DFT results

Task: estimate the optB88-vdW//r2SCAN+rVV10 result for an inhibitor layer of bis(dimethylamino)dimethylsilane (bound by SiMe2(NMe2)2 + H* → SiC4H12N* + C2H7N) on methylated amorphous SiO2 as a model for SiOCH, with 2.8 Si–CH3 nm⁻² and 1.4 OH nm⁻² (lateral cell area: 1.45 nm²) (remark: r2SCAN+rVV10 missed its lab check on layers' densities and losses; another form might fill its gaps; one patch of a glass that a learned potential made; the slab may have a lower form).
Answer: saturation coverage (until sites run out or further molecules gain over 0.5 eV less than the first) 0.7 molecules per nm²

Q: What does r2SCAN+rVV10 give for the reaction HfH* + F* + SiH4(g) → HfH2* + SiH3F(g) at a top Hf atom (originally bonded to 6 F) on amorphous HfF4 (1.39 nm² cell) (remark: not checked against measurements; one site of one small amorphous model)?
A: The reaction energy of the ligand's uptake is 0.75 eV.

Q: What does transition-state theory on PBEsol give for a single Ru adatom on Cu(100) with 0.25 ML Ti substituted into the top layer (remark: not checked against measurements; a lower route may have been missed; the adatom is metastable, as it's lower once it enters or rearranges the surface; the added element's arrangement is assumed)?
A: The rate per path of hopping in the easiest direction (25 °C) is 5.1e-08 s⁻¹, the rate per path of hopping in the easiest direction (100 °C) is 0.00060 s⁻¹, the rate per path of hopping in the easiest direction (250 °C) is 26 s⁻¹ and the rate per path of hopping in the easiest direction (400 °C) is 9700 s⁻¹.

Task: estimate the optB88-vdW//rev-vdW-DF2 result for the reaction Al(CH3)3* → Al(CH3)2* + CH3* on Al/Co-terminated CoAl(110) precovered with 14.3 Al per nm² (0.91 nm² cell) (remark: the same calculation in rev-vdW-DF2 missed its lab check on clean surfaces' barriers; no saddle, as the path falls straight to the products; DFT didn't follow the whole path; the top lies below the separated reactants or products).
Answer: energy of the proposed path's top relative to the gas-phase reactant -1.41 eV

Task: estimate the r2SCAN+rVV10 result for a surface Al atom (bonded to 5 O; 1.4 Å below the adsorbate-free surface's top heavy atom) beside reacted Ta(NMe2)5 (split into C8H24N4Ta (on Al and O) and C2H6N (on Al)) on pristine (0001) facet of α-phase Al2O3 (θ = 0.73 nm⁻²) (remark: other products may be lower).
Answer: shortest bond length Al-O 1.82 Å and longest bond length Al-O 1.92 Å

Task: estimate the r2SCAN result for a silicon dangling bond back-bonded to three silicon atoms near the interface of SiO2 with Si(001) (model #3) (0.8 Å into the Si from interface 2, total charge +1, reaction: Si-H + H in a bond of the channel → bare Si + H2) (remark: one path at one site in one model; the H2 is bound to the site; the same calculation in HSE06 missed its lab check).
Answer: energy of the transition state relative to the neutral dangling bond alone, H2 in the gas and a hole at the valence edge of Si 0.75 eV and energy of the final state relative to the neutral dangling bond alone, H2 in the gas and a hole at the valence edge of Si 0.43 eV

Task: estimate the binary-encounter-Bethe (BEB) theory on Hartree-Fock orbitals with an ωB97M-V threshold result for gaseous CHCl=CHCl (name: (Z)-1,2-dichloroethylene) (remark: not checked against measurements).
Answer: total electron-impact ionization cross section at 10 eV 0.0497 Å², total electron-impact ionization cross section at 12 eV 0.359 Å², total electron-impact ionization cross section at 15 eV 1.33 Å², total electron-impact ionization cross section at 20 eV 3.63 Å², total electron-impact ionization cross section at 30 eV 6.97 Å² and total electron-impact ionization cross section at 50 eV 9.77 Å²

Task: estimate the RPBE on r2SCAN+rVV10 geometries result for one V adatom on a free-standing one-layer h-BN sheet with a single B vacancy whose 3 rim atoms are O in place of the host atoms (remark: not checked against measurements; assumes that the spin changes freely).
Answer: barrier to pass through the sheet from where it lands 1.60 eV

Q: What does optB88-vdW//rev-vdW-DF2 give for the reaction hfac* + HI* → Hhfac* + I* on Ir(111) (Hhfac: hexafluoroacetylacetone (enol), hfac: hexafluoroacetylacetonate) (remark: not checked against measurements)?
A: The reaction energy (each species adsorbed separately) is -1.73 eV.

Task: estimate the LAK on r2SCAN geometries result for an O atom (of a hydroxyl; neighbours Zn at 2.08 Å (which has 5 O), Zn at 2.10 Å (4 O), In at 2.35 Å (3 O); H at 0.969 Å; 0.97 Å from the defect) at interstitial H (charge -1; as a hydroxyl; nearest metals Zn at 2.3 Å, Zn at 2.5 Å, Zn at 2.6 Å, In at 2.9 Å and Zn at 2.9 Å) in In-Ga-Zn oxide (amorphous, 1:1:2 metal atomic ratio) (remark: such values missed their lab check; a learned potential made the glass; it may ionize in a larger cell; metals trap two of the electrons, and in HSE06 such forms are almost never as stable as charge +1; includes a lasting rearrangement of the glass).
Answer: quadrupole coupling C_Q of ¹⁷O -7.09 MHz and field-gradient asymmetry η 0.40

Q: What does r2SCAN give for a Zn atom (bonded to 4 O; 2.58 Å from the defect) at interstitial H (charge -1; as a hydroxyl; nearest metals Zn at 2.4 Å, Zn at 2.4 Å, Zn at 2.6 Å, In at 2.6 Å and In at 2.7 Å) in In-Ga-Zn oxide (amorphous, 3:1:2 metal atomic ratio) (remark: not checked against measurements; a learned potential made the glass; it may ionize in a larger cell; metals trap two of the electrons, and in HSE06 such forms are almost never as stable as charge +1; without the cell's charged background, about 0.2 eV higher per unit of positive charge; with the core hole its sign may differ)?
A: The initial-state Zn 1s binding-energy shift (relative to its element's mean in the defect-free film) is 0.37 eV and the initial-state Zn 1s binding-energy shift (relative to the same atom without the defect) is 0.22 eV.

Task: estimate the r2SCAN+rVV10 result for wurtzite ZnO alloyed with Mg at 66.7% of the cation sites ((0001)-oriented film at -2% biaxial strain, single Mg32Zn16O48 special quasirandom structure) (remark: not checked against measurements).
Answer: electromechanical coupling kt² 11.3 %

Task: estimate the transition-state theory on optB88-vdW//r2SCAN+rVV10 result for the reaction Zr(NMe2)4 → Zr(NMe2)3* + NMe2* (Zr(NMe2)4 = tetrakis(dimethylamido)zirconium) at a full inhibitor layer of (dimethylamino)trimethylsilane (bound by SiMe3(NMe2) + H* → SiC3H9* + C2H7N; 3.0 per nm²), less one molecule per cell, on hydroxylated monoclinic ZrO2 (-111) surface with a bridging OH density of 4.5 nm⁻² (1.33 nm² supercell, gas pressure 10 Pa) (remark: not checked against measurements; from a constrained structure, not a true saddle; other bonds change too; with estimated vibrations).
Answer: log10 of the rate constant of the reaction from the adsorbed state in s⁻¹ (250 °C) 2.9

Task: estimate the transition-state theory on optB88-vdW//r2SCAN+rVV10 result for the reaction [C4H3N]H* + MoCl5 → [C4H3N]MoCl4* + HCl at a full inhibitor layer of pyrrole (bound by pyrrole → C4H4N* + ½ H2; 4.7 per nm²) on bare (110) face of tungsten (1.48 nm² supercell, gas pressure 10 Pa) (remark: not checked against measurements; each molecule is taken to wait as the bound ion; the separated products may be too high; with estimated vibrations).
Answer: Arrhenius activation energy of desorption of the gaseous product (400 °C) 0.40 eV and log10 of the rate constant of desorption of the gaseous product in s⁻¹ (400 °C) 13.0

Task: estimate the HSE06 on r2SCAN geometries result for a Ga atom (bonded to 4 O; 3.41 Å from the defect) at an O vacancy holding one H (charge -1; as H on metal; the missing O was bonded to 4 Zn; nearest metals Zn at 1.9 Å, Zn at 2.1 Å, Zn at 2.1 Å, Zn at 2.8 Å and Zn at 3.0 Å) in In-Ga-Zn oxide (amorphous, 1:1:4 metal atomic ratio) (remark: such values missed their lab check; a learned potential made the glass; it may ionize in a larger cell; metals trap two of the electrons, and in HSE06 such forms are almost never as stable as charge +1).
Answer: quadrupole coupling C_Q of ⁷¹Ga -15.3 MHz

Q: What does r2SCAN+rVV10 give for the reaction Si-O + H2O → Si-OH + H-O of one molecule with one Si-O bond in a-SiOₓ (x = 1.5, Si44O66 model) (after reaction at a typical 1.64 Å bond between the Si under attack (4 O neighbors) and the leaving O (2 Si neighbors, bond angle 124°)) (remark: the glass is a bond-switching model)?
A: The Bader charge of the attacked Si is 3.25 e, the Bader charge of the leaving O is -1.47 e, the Bader charge of the molecule's O is -1.50 e and the Bader charge of the transferred H is 0.66 e.

Q: What does LAK on r2SCAN geometries give for an O atom (bonded to 2 In and 1 Ga; 3.79 Å from the defect) at an O vacancy (charge +2; the missing O was bonded to 3 In and 1 Ga; nearest metals In at 2.2 Å, Ga at 2.3 Å, In at 2.5 Å, In at 2.6 Å and Ga at 3.8 Å) in amorphous In-Ga oxide (In:Ga = 1:1) (remark: such values missed their lab check; a learned potential made the glass)?
A: The quadrupole coupling C_Q of ¹⁷O is 4.34 MHz.

Q: What does rev-vdW-DF2 give for detachment of acac from SiH2 in SiH2OC(CH3)(CHC(CH3)(O))* on Mo(321), with both fragments remaining adsorbed (acac: acetylacetonate) (remark: this method missed its lab check)?
A: The activation barrier from the adsorbed reactant is 0.61 eV.

Task: estimate the r2SCAN result for an O vacancy near the interface of amorphous Al2O3 on amorphous InGa3Zn2O8 (0.4 Å into the amorphous Al2O3 from interface 2) (remark: one site in one model; shallow levels aren't counted; includes a wider rearrangement of the stack; a lower structure may be missing).
Answer: stable charge across the gap of amorphous InGa3Zn2O8 2 e

Task: estimate the LDA result for antipolar orthorhombic (Pbca) Hf0.5Zr0.5O2 with Sm on 6.25% of the cation sites and compensating vacancies on 1.56% of the O sites (stress-free, one quasi-random Hf15Zr15Sm2O63 cell) (remark: not checked against measurements; 4f levels left out).
Answer: computed band gap (counting any defect levels) 3.46 eV

Task: estimate the HSE06 result for a complex of a C self-interstitial and O in an interstitial position (C_i–O_i) in 4H-silicon carbide (4H polytype, charge -1, spin 1/2, about Cs symmetry, nucleus: Si with 4 C at 1.76 to 1.89 Å, 1.76 Å from the atom with the most spin) (remark: the isotropic part lacks core polarization).
Answer: principal ²⁹Si hyperfine value (smallest in size) 29.7 MHz, principal ²⁹Si hyperfine value (middle in size) 29.8 MHz and principal ²⁹Si hyperfine value (largest in size) 32.0 MHz

Q: What does HSE06 on r2SCAN+rVV10 geometries give for antipolar orthorhombic Pbca HfO2 with a silicon cation fraction of 6.25% (in-plane lattice fixed to the polar phase's (001) plane at 0% biaxial strain, most stable orientation of this phase, one Hf30Si2O64 special quasirandom structure) (remark: not checked against measurements)?
A: The highest filled level relative to the polar Pca21 film's (aligned at the anions) is 0.15 eV and the lowest empty level relative to the polar Pca21 film's (aligned at the anions) is -0.48 eV.

Q: What does LAK on r2SCAN geometries give for a Zn atom (bonded to 4 O; 3.92 Å from the defect) at an O vacancy (charge +2; the missing O was bonded to 2 In and 2 Zn; nearest metals In at 2.2 Å, In at 2.4 Å, Zn at 2.7 Å, Zn at 2.9 Å and Zn at 3.1 Å) in amorphous InGaZnO4 generated with a cooling rate of 270 K/ps (remark: such values missed their lab check; a learned potential made the glass)?
A: The quadrupole coupling C_Q of ⁶⁷Zn is 30.8 MHz.

Q: What does PBEsol on HSE06 geometries give for C on O's site next to N on O's site in monoclinic HfO2 (P21/c) (charge 0, spin 1/2, on the O site with 4 Hf at a mean 2.20 Å and the O site with 3 Hf at a mean 2.08 Å, about C1 symmetry, nucleus: O with 3 Hf at 2.02 to 2.14 Å, 2.92 Å from the atom with the most spin) (remark: this charge is never the stable one)?
A: The isotropic ¹⁷O hyperfine coupling a is -6.96 MHz, the axial ¹⁷O hyperfine coupling b (A∥ = a + 2b) is -4.06 MHz and the net spin on the atom (in its Voronoi cell) is 0.032 electrons.